Computed values

B on Al's site next to Li on Al's site in wurtzite AlN (P63mc) (charge 0, spin 1, about C1 symmetry, nucleus: Al with 4 N at 1.87 to 1.96 Å, 1.96 Å from the atom with the most spin) was studied in DD-PBE0 on HSE06 geometries, where its ²⁷Al quadrupolar coupling constant equals 6.27 MHz and its local spin population from Voronoi analysis equals -0.001 electrons. Hf on Al's site next to Mg on Al's site in theta-Al2O3 (C2/m) (charge -1, spin 1/2, on the Al site with 6 O at a mean 1.93 Å and the Al site with 6 O at a mean 1.93 Å, about C1 symmetry, nucleus: Al with 6 O at 1.80 to 1.98 Å, 3.06 Å from the atom with the most spin) was studied in r2SCAN on HSE06 geometries, where its ²⁷Al quadrupolar coupling constant equals -4.52 MHz and its local spin population from Voronoi analysis equals 0.011 electrons.